Computed values

At the HSE06 level, a strontium dopant on an aluminum site (Sr_Al) in ordered AlSb0.75As0.25 in P-43m (atomically ordered alloy) shows a nearest-neighbor Sr-As distance (charge state 0) of 2.87 Å, an off-centre displacement of the Sr atom at charge 0 of 0.82 Å, a nearest-neighbor Sr-As distance (charge state -1) of 2.91 Å and an off-centre displacement of the Sr atom at charge -1 of 0.67 Å.